C2H4(a) → 2 CH2(a) over Cu(111); harmonic transition-state theory on RPBE//rev-vdW-DF2 (remark: the saddle has no imaginary mode on a rigid slab); lg(k_rev/s⁻¹) at 300 °C, site-normalised, unit coverages: 11.5; log10 of the reactive sticking probability at 300 °C: -21.7